{"formula": "reaction between adsorbed Ti(CH3CH(CH3)O)(NH) and adsorbed atomic hydrogen giving adsorbed Ti(NH) and CH3CH(CH3)OH on the (100) surface of TiN terminated by nitrogen and titanium", "xc": "rev-vdW-DF2", "remark": "the saddle is only one stage's, and another may be higher; DFT didn't follow the whole path", "TS Ti···O distance (bond cleavage) [Å]": 3.39, "dTS(O-H), forming bond [Å]": 0.98, "magnitude of the TS imaginary frequency with the slab atoms held fixed [cm^-1]": 94, "net Bader charge of the adsorbate at the transition state [e]": -0.08, "ZPE(TS) − ZPE(reactant state) [eV]": 0.11}
{"formula": "reaction Ti(CH3CH(CH3)O)4* + H* → Ti(CH3CH(CH3)O)3* + CH3CH(CH3)OH* on Al-terminated γ-TiAl(110)", "xc": "rev-vdW-DF2", "TS Ti···O distance (bond cleavage) [Å]": 3.66, "dTS(O-H), forming bond [Å]": 1.29, "magnitude of the TS imaginary frequency with the slab atoms held fixed [cm^-1]": 1248, "net Bader charge of the adsorbate at the transition state [e]": -1.44, "ZPE(TS) − ZPE(reactant state) [eV]": -0.09}